Formula	Symmetry	System	Method	Remark	Integrated spin magnetization in the atom's Voronoi volume [electrons]
4H-SiC	P63mc	As on Si's site next to interstitial H, 4H polytype, charge +1, spin 1/2, on the quasi-cubic site of Si, about Cs symmetry, nucleus: Si with 4 C at 1.87 to 1.89 Å, 3.04 Å from the atom with the most spin, mean of 2 alike	DD-PBE0 on HSE06 geometries	this charge is never the stable one	0.019